First-principles data

Formula & Space group & Case & Method & Remark & Result \\
\hline
Li2CdSiS4 & I-4 & V substituting for Si, 1 in 4 & HSE06 & - & calculated energy gap between occupied and unoccupied states 1.920 eV; total spin magnetic moment of the cell 1 Bohr magnetons; highest spin magnetic moment among all atomic sites 0.975 Bohr magnetons \\
Rb3Li3Zn2CdS6 & F222 & - & PBEsol & - & cell volume per atom 22 Å³/atom \\
Hf4MoWSi4 & P4/m & - & HSE06 & - & cell volume per atom 17 Å³/atom \\
La3GaAl3 & P-1 & - & r2SCAN & doubtful: the cells may differ in a second way, such as a distortion that only some of them made, so their differences needn't come from the stated change & length of lattice vector a 4.729 Å; lattice constant b 6.060 Å; c lattice constant 14.18 Å \\
Ca2PdAuAl2Ge2 & Pm & - & PBEsol & doubtful & enthalpy of mixing ΔH_mix from the R3m end members CaPdAlGe and CaAuAlGe -13.62 meV per atom \\
CuCoNiO4 & #74 & neutral point defect Ni(Co), 28-atom cell, from the pure elements & r2SCAN & doubtful: the reference from which the result counts may be unsound & E_f 0.7 eV \\
MnSnSe4 & #10 & 2D slab, 1 layer & rVV10 & - & average DOS within approximately ±0.2 eV of the Fermi level 0.235 states/eV per atom; spin polarization near EF -4.73 %; highest spin magnetic moment among all atomic sites 2.924 Bohr magnetons \\
Zr2Ni7 (001) surface & #12 & 11.9 Å film & LDA & doubtful: it includes the strain energy of another functional's geometry & surface energy σ 2.7 J m-2 \\